Mn3Hf2N4 (Cm, No. 8) by r2SCAN => density 8.70 g/cm³, energy above competing phases 52 meV/atom, cohesive energy 5.76 eV/atom, states at Fermi level 0.16 per eV per atom
NiMnS2 (P3m1, No. 156) by r2SCAN => density 4.62 g/cm³, energy above competing phases 70 meV/atom, cohesive energy 4.18 eV/atom
ZrSeS (P-3m1) by r2SCAN+rVV10 => density 4.63 g/cm³, energy above competing phases 6 meV/atom, cohesive energy 5.60 eV/atom
LiFeAs (P4/nmm) by r2SCAN+rVV10 => density 4.93 g/cm³, energy above competing phases -56 meV/atom, cohesive energy 3.68 eV/atom, states at Fermi level 0.09 per eV per atom